First-principles data

| Crystal | Symmetry | System | Functional | Remark | Result |
|---|---|---|---|---|---|
| ordered CdS0.25Se0.75 | No. 6 | (001) in-plane biaxial strain of +0.8% | PET-OMat-S (machine-learned potential) | - | softest optical mode frequency at q = 0 (negative if unstable) 36.24 cm⁻¹ |
| HfZr3Pd8 | Immm | - | r²SCAN | - | mean density of states in a window of roughly ±0.4 eV centred on EF 0.515 states/eV per atom; highest Γ-point phonon frequency of the simulation cell 194.3 cm⁻¹; ΔE_mix vs. I4/mmm HfPd2 and I4/mmm ZrPd2 0.196 meV per atom |
| Cu4Ag | No. 87 | - | PET-OMAD-S (machine-learned potential) | - | average volume per atom 12.4 Å³/atom |
| LaAgPt2Al2 | Cccm | - | PET-OMat-S (machine-learned potential) | - | E_f -0.83 eV/atom |
| AlAsSiSe | No. 156 | - | optB88-vdW | - | average volume per atom 24.5 Å³/atom |
| BaGaAlS4 | P4/nbm | - | r2SCAN+D4 | - | average volume per atom 25.5 Å³/atom |
| CuIrMg4 | No. 97 | - | HSE | - | mean density of states in a window of roughly ±0.4 eV centred on EF 0.210 states/eV per atom |
| ordered Na0.5Li0.5BeSb | No. 164 | +3.6% axial strain along [11-20] at fixed cross-section | GW (G₀W₀@HSE06) | - | theoretical direct band gap 1.987 eV |
| LiIBr2 | No. 166 | - | GGA-PBEsol | - | conduction-band effective mass 0.33 m₀ |
| Mg2HfGeSe6 | R3 | - | vdW-DF-cx | - | average volume per atom 23.9 Å³/atom |
| VNbTa | No. 74 | - | GGA-PBEsol | - | B0 201 GPa |
| NaBTiO4 | No. 82 | - | TASK | doubtful | conduction-band effective mass 4.71 m₀ |